Compound & System & Theory & Remark & Energy of the most strongly bound state found relative to the separated reactants [eV] & Energy change from the most tightly bound state found to the separated products [eV] \\
\hline
fluorinated α-Al2O3(0001), with 10.2 F per nm² & ligand transfer F* + AlCl(CH3)2 → CH3* + AlFCl(CH3), which hands CH3 to a top Al atom (originally bonded to 2 O and 2 F), 1.37 nm² cell & ωB97M-V//r2SCAN+rVV10 & not checked against measurements; the starting site has a lower form & -2.17 & 1.86 \\